Simulation summary

| formula | symmetry | case | functional | remark | result |
|---|---|---|---|---|---|
| Nb-Ni-Cu compound NbNiCu$_2$ | P4mm | - | DFT-PBEsol | without LO-TO splitting | highest-frequency Γ mode without LO–TO splitting 263 cm⁻¹ |
| CLa$_2$N$_2$O$_2$ | P$\bar{3}$m1 | - | DFT (r2SCAN) | - | static dielectric constant 13 |
| Li$_4$CdN$_2$ (lithium cadmium nitride) | R$\bar{3}$m | - | hybrid DFT (HSE06) | - | theoretical bandgap energy 1.4 eV |
| L21 AlNi$_2$Ta | - | -0.5% equibiaxial strain in (001) | DFT (r2SCAN) | - | DOS near E$_F$ (about ±0.2 eV) 0.547 states/eV per atom; mean Fermi speed 3.836 10⁵ m/s; energy relative to the unstrained structure 0.262 meV/atom; mean in-plane stress (negative in compression) -0.750 GPa |